Computed values

compound	symmetry	functional	average volume per atom [Å³/atom]
Cs4MgI6	Im-3m	r2SCAN+rVV10	55.7
GdAgTe$_2$ (gadolinium silver telluride)	No. 113	r2SCAN meta-GGA	30.5
K$_2$ZnSnTe$_4$ (potassium zinc tin telluride)	No. 121	r2SCAN+rVV10	32.6
Ti$_6$C$_2$N	No. 136	r2SCAN meta-GGA	12.8
Cs$_2$GeSe$_3$	No. 12	r2SCAN+rVV10	37.0
Er2CuAl	P4/mmm	r2SCAN meta-GGA	21.2
ordered In$_{0.125}$Al$_{0.875}$Sb	No. 216	r2SCAN+rVV10	29.8
ordered CuAlTe$_{0.5}$S$_{1.5}$	No. 5	HSE06 hybrid DFT	20.7